First-principles data

an N dangling bond (backed by two Si and one Al) near the interface of Si₃N₄ on the polar faces of Al₀.₂₅Ga₀.₇₅N (1.1 Å into the amorphous Si3N4 from interface 1, the metal face, (0001), of Al0.25Ga0.75N against Si3N4, Fermi level at the VBM of Al0.25Ga0.75N, against H2 molecules) was studied in DFT-HSE06 (remark: one site in one model; not checked against measurements), where its defect formation energy from the H-passivated site, charge state -1 equals 3.34 eV.

Within DFT (LDA), polar orthorhombic (Pca21) HfO2 with La on 3.12% of the cation sites, Gd on 3.12% of the cation sites and compensating vacancies on 1.56% of the O sites (stress-free, one quasi-random Hf30LaGdO63 cell, single domain, axis 1 the long one and 3 along the polarization as counted from fluorite) (remark: not checked against measurements) is found to have a piezoelectric strain constant d33 of -3.1 pm/V, a piezoelectric strain constant d31 of -0.9 pm/V, a piezoelectric strain constant d32 of -2.5 pm/V, a piezoelectric strain constant d15 of -1.5 pm/V, a piezoelectric strain constant d24 of 7.3 pm/V and an effective piezoelectric coefficient d33,f of a clamped film along c of -4.26 pm/V.

a shorted capacitor of polar (Pca21) Hf0.5Zr0.5O2 (001) between Co-ended CoSi2(001) electrodes (8 cation planes thick, ordered alloy, fluorite-type CoSi2 strained to fit the film, abrupt single-domain model, polarization counted from cubic fluorite, polarized from bottom to top, with one O moved from the film's outermost layer into the electrode at the top interface, one per 53 Å², neutral cell) was studied in PBEsol with a finer k-mesh on r2SCAN+rVV10 geometries (remark: not checked against measurements; the electrode is strained by up to 5.1%; an unfinished lab check has two electrodes in the wrong order), where its film-to-electrode O transfer energy ΔE equals 3.31 eV.

Within r2SCAN+rVV10, the etch step (*O)3SiBr + HF(g) + H2O(g) → (*O)3SiF + HBr(g) + H2O(g) (HF replacing Br, with H2O as the proton's relay) on α-cristobalite SiO₂ cut along the (101) plane and hydroxylated to 4.9 Q³ Si–OH groups per nm² (cell area 1.63 nm²) (remark: the saddle covers only part of the step) is found to have a barrier ZPE correction (referenced to the adsorbed initial state) of 0.03 eV and a ZPE correction to the transition-state energy relative to the separated reactants of 0.21 eV.

oxygen vacancy with 2 incorporated hydrogen atoms near the interface of amorphous HfO₂ on amorphous InGa₃Zn₂O₈ (0.1 Å from interface 2 on the amorphous HfO₂ side) was studied in DFT-HSE06 (remark: one site in one model; one charge is only metastable; the glass itself may hold the carrier; includes a wider rearrangement of the stack; this method missed its lab check), where its Fermi level above the amorphous InGa₃Zn₂O₈ VBM at which charge states +2 and 0 have equal formation energy equals 3.60 eV.

an extra O atom in amorphous Ir45Ta55 (mean over cells, most stable site half filled in equilibrium with ideal triplet O2 gas) was studied in DFT-r2SCAN (remark: not checked against measurements; a site's energy may be too low, if the glass itself settled; a learned potential made the glass), where its gas pressure at 25 °C as log₁₀(p/bar) equals -115.8, its gas pressure at 100 °C as log₁₀(p/bar) equals -90.6 and its gas pressure at 400 °C as log₁₀(p/bar) equals -46.0.

Within DFT-HSE06, substitutional Cr (Cr_{Ge}) in diamond-cubic Ge (chemical potentials referenced to the elemental phases) (remark: an unsure finite-size correction; a hybrid suits this metal reservoir poorly; not checked against measurements) is found to have a defect formation energy E^f for a mid-gap Fermi level of 1.91 eV, an energetically most favorable charge state, Fermi level halfway between VBM and CBM of -1 e, a charge-state 0 formation energy (EF at the VB maximum) of 2.03 eV and a charge-state -1 formation energy (EF at the VB maximum) of 2.29 eV.

Within transition-state theory on HSE06-D3(BJ)//r2SCAN+rVV10, the reaction O-[C4H12NSi]* + Zr(NMe2)4 → O-Zr(NMe2)3* + [C4H12NSi]NMe2* (Zr(NMe2)4 = tetrakis(dimethylamido)zirconium) at a full inhibitor layer of bis(dimethylamino)dimethylsilane (bound by SiMe2(NMe2)2 + H* → SiC4H12N* + C2H7N; 2.3 per nm²), less one molecule per cell, on hydroxylated m-ZrO₂(1̄11) surface (4.5 bridging OH/nm²) (1.33 nm² slab cell, gas phase at 10 Pa) (remark: not checked against measurements; an unconfirmed saddle; with estimated vibrations) is found to have a lg(k/s⁻¹) for the reaction starting from the adsorbed state, 250 °C of -27.4.

decomposition of surface-bound CH₃CH₂CH₃ to CH₃CH₂CH₂* and H* on Ru/Si-terminated CsCl-type RuSi (110) was studied in harmonic transition-state theory on RPBE//rev-vdW-DF2 (remark: the reactant is unbound in this method, so this means little), where its log₁₀ of the forward rate constant kf (s⁻¹) at 200 °C equals -1.8, its log₁₀ of the forward rate constant kf (s⁻¹) at 300 °C equals 0.5 and its log₁₀ of the forward rate constant kf (s⁻¹) at 400 °C equals 2.2.

Within transition-state theory with Eckart tunneling on ωB97M-V//ωB97X-D3(BJ), the gas-phase abstraction Ir(EtCp)(chd) + H → Ir(cyclo[CH2CHCHCHCHCH])(EtCp) + H2 (chd: 1,3-cyclohexadiene) (remark: not checked against measurements) is found to have a log10 of the per-collision reaction probability at 100 °C in the high-pressure limit of -4.7, a log10 of the per-collision reaction probability at 200 °C in the high-pressure limit of -4.3, a log10 of the per-collision reaction probability at 300 °C in the high-pressure limit of -3.9 and a log10 of the per-collision reaction probability at 400 °C in the high-pressure limit of -3.7.

In–P bond cleavage in In(OH)₂(H₂O)-PH₂ (a cluster model of InP) by HF₂⁻ in aqueous solution (1 M etchant, 3 more waters treated explicitly, bond from the metal to the incoming group forms first) was studied in PBE0-D3(BJ)/SMD//B3LYP-D4 (remark: this method missed its lab check; includes the metal's uptake of water; the metal may hold too few waters), where its complexation free energy at 25 °C (reactant complex minus separated reactants) equals -16.8 kJ mol⁻¹, its activation free energy from the separated reactants to the first transition state (In–F bond formation) at 25 °C equals 4.2 kJ mol⁻¹, its ΔG of the first intermediate (bond unbroken, new non-aqua ligand on the metal) vs. separated reactants at 25 °C equals -26.4 kJ mol⁻¹, its ΔG(separated reactants → TS2) at 25 °C (H transfer) equals 41.8 kJ mol⁻¹, its G_rel of intermediate 2 after coordination of a new non-water ligand to the metal and before bond cleavage (25 °C, reference: separated reactants) equals 20.0 kJ mol⁻¹ and its relative Gibbs energy of TS3 (In-P scission, 25 °C, separated reactants = 0) equals 29.0 kJ mol⁻¹.

layered hexagonal (held flat) GaN with Ca on 25% of the cation sites and Si on 25% of the cation sites (stress-free, one quasi-random Ga24Ca12Si12N48 cell) was studied in r2SCAN+rVV10, where its CN_eff(N) equals 2.8 and its mean interatomic distance from N to its bonded neighbors equals 1.876 Å.